Q: What does r²SCAN+rVV10 give for orthorhombic TeOF2 [Pnna, #52]?
A: The E(VB) − E(VB−1) is 0.29 eV.

Task: estimate the r²SCAN+rVV10 result for triclinic (NH4)2Mo4O13.
Answer: E(VB) − E(VB−1) 0.00 eV

Task: estimate the r2SCAN result for LiAgF6 [R-3].
Answer: E(VB) − E(VB−1) 0.08 eV

Task: estimate the r²SCAN+rVV10 result for Cs2NaScP2 [Ibam].
Answer: E(VB) − E(VB−1) 0.47 eV